Calculated properties

rSCAN predicts that a sheet of NbVS2Se2 (remark: doubtful) has a magnetic moment of 0.3 μB/atom.
MS2 gives Hf3Fe3Pb2Ge in P-6 a magnetic moment of 0.5 μB/atom.
r2SCAN+rVV10 gives hexagonal gadolinium sesquioxide a magnetic moment of 2.8 μB/atom.
rSCAN gives the (1 1 0) facet of MnFe in Pm-3m (d_slab = 5.9 Å) a magnetic moment of 2.4 μB/atom.